crystal & case & theory & Ge–N distance to the leaving group [Å] & magnitude of the imaginary wavenumber [cm-1] & d(Ge–O) of the forming bond [Å] & ∠(forming bond, bond to LG) [°] \\
\hline
the third transition state in the aqueous cleavage of the Ge-N bond of GeF3-NH2 (a cluster model of the oxidised surface of a nitride of Ge) by HCl & 3 further explicit waters, etchant at 1 mol/L, its parts already together, associative path; at this point: Ge-O forms & B3LYP-D4/C-PCM & 1.953 & 99 & 3.132 & 61 \\